DFT results

With r2SCAN meta-GGA, we obtain for Ca₃C₃Se (P6̄m2) (absolute temperature 300 K) a Λ_median of heat-carrying phonons of 4.3 nm, a median group velocity of heat-carrying phonons of 3.0 km s⁻¹ and a median phonon scattering time for heat-carrying modes of 1.8 ps.
With r²SCAN+rVV10, we obtain for Ca₃Sn₂S₇ (P6₃) (absolute temperature 600 K) a Λ_median of heat-carrying phonons of 24 nm, a median group velocity of heat-carrying phonons of 2.5 km s⁻¹ and a median phonon scattering time for heat-carrying modes of 7.0 ps.
Calculations on ordered Mg₀.₈Cd₀.₂S (I4̄m2) (absolute temperature 600 K) with r2SCAN meta-GGA yield a Λ_median of heat-carrying phonons of 16 nm, a median group velocity of heat-carrying phonons of 2.7 km s⁻¹ and a median phonon scattering time for heat-carrying modes of 6.3 ps.
With r²SCAN+U, we obtain for ZnMn₂GeO₆ (R3) (absolute temperature 300 K) a Λ_median of heat-carrying phonons of 46 nm, a median group velocity of heat-carrying phonons of 3.6 km s⁻¹ and a median phonon scattering time for heat-carrying modes of 11 ps.
Calculations on ZnTeO₄ (C2/c) (absolute temperature 600 K) with r2SCAN meta-GGA yield a Λ_median of heat-carrying phonons of 11 nm, a median group velocity of heat-carrying phonons of 3.0 km s⁻¹ and a median phonon scattering time for heat-carrying modes of 3.4 ps.
With r2SCAN meta-GGA, we obtain for Al₂SiS (I4̄2d) (absolute temperature 300 K) a Λ_median of heat-carrying phonons of 110 nm, a median group velocity of heat-carrying phonons of 3.7 km s⁻¹ and a median phonon scattering time for heat-carrying modes of 28 ps.
Calculations on ScAgPo₂ (P3̄m1) (absolute temperature 300 K) with r²SCAN+rVV10 yield a Λ_median of heat-carrying phonons of 3.6 nm, a median group velocity of heat-carrying phonons of 1.4 km s⁻¹ and a median phonon scattering time for heat-carrying modes of 2.6 ps.
With r2SCAN meta-GGA, we obtain for alpha-Zn₃(BO₃)(PO₄) (absolute temperature 300 K) a Λ_median of heat-carrying phonons of 11 nm, a median group velocity of heat-carrying phonons of 2.5 km s⁻¹ and a median phonon scattering time for heat-carrying modes of 4.1 ps.
Calculations on InGeS₃ (P3̄1m) (absolute temperature 300 K) with r²SCAN+rVV10 yield a Λ_median of heat-carrying phonons of 63 nm, a median group velocity of heat-carrying phonons of 2.8 km s⁻¹ and a median phonon scattering time for heat-carrying modes of 19 ps.
Calculations on ordered W₀.₇₅Mo₀.₂₅S₂ (P6̄m2) (absolute temperature 300 K) with r²SCAN+rVV10 yield a Λ_median of heat-carrying phonons of 370 nm, a median group velocity of heat-carrying phonons of 3.1 km s⁻¹ and a median phonon scattering time for heat-carrying modes of 73 ps.
With r²SCAN+rVV10, we obtain for BiInS (C2/m) (absolute temperature 600 K) a Λ_median of heat-carrying phonons of 17 nm, a median group velocity of heat-carrying phonons of 1.2 km s⁻¹ and a median phonon scattering time for heat-carrying modes of 13 ps.
With r2SCAN meta-GGA, we obtain for MgZnSeS (R3m) (at 600 K) a Λ_median of heat-carrying phonons of 38 nm, a median group velocity of heat-carrying phonons of 2.5 km s⁻¹ and a median phonon scattering time for heat-carrying modes of 16 ps.